{"formula": "Fe2AlB2", "sg": "P4/mbm", "case": "Cd atom occupying an Al lattice site, 1 of 6 replaced", "xc": "GGA-PBEsol", "density of states within about 0.4 eV of the Fermi level [states/eV per atom]": 0.454, "spin polarisation near the Fermi level [%]": -10.54, "net spin moment of the cell [μB]": 14.95, "largest spin moment on one atom [μB]": 1.279}
{"formula": "Ca3Au8Sn3", "sg": "P-1", "case": "neutral Sn on the Ca site (next to 12 Au and 4 Sn), 28-atom supercell", "xc": "r2SCAN meta-GGA", "density of states within about 0.4 eV of the Fermi level [states/eV per atom]": 0.366}
{"formula": "Pd3Tl2Se2", "sg": "R-3m", "case": "S atom occupying a Se lattice site, 1 of 8 replaced", "xc": "GGA-PBEsol", "density of states within about 0.4 eV of the Fermi level [states/eV per atom]": 0.506}
{"formula": "Fe3Co4", "sg": "R-3m", "case": "Ni atom occupying a Co lattice site (site 2 of 2), 1 of 16 replaced", "xc": "GGA-PBEsol", "density of states within about 0.4 eV of the Fermi level [states/eV per atom]": 0.894, "spin polarisation near the Fermi level [%]": -56.91, "net spin moment of the cell [μB]": 58.13, "largest spin moment on one atom [μB]": 2.731}